First-principles data

## TlSn(SO4)2 [R-3]
r2SCAN meta-GGA results
electron effective mass for density of states calculations: 5.9 m₀
effective density of states in the conduction band at 300 K: 3.6e+20 cm⁻³
spacing of the two lowest conduction bands in the spin channel of the CBM: 2.82 eV
hole mass: 32 m₀
mh* (DOS): 23 m₀
effective density of states for holes at T = 300 K: 2.8e+21 cm⁻³

## Ta3SiN [Cmcm]
r2SCAN meta-GGA results
average QTAIM atomic volume of Ta: 14.1 Å3
average QTAIM atomic volume of Si: 16.9 Å3
average QTAIM atomic volume of N: 10.0 Å3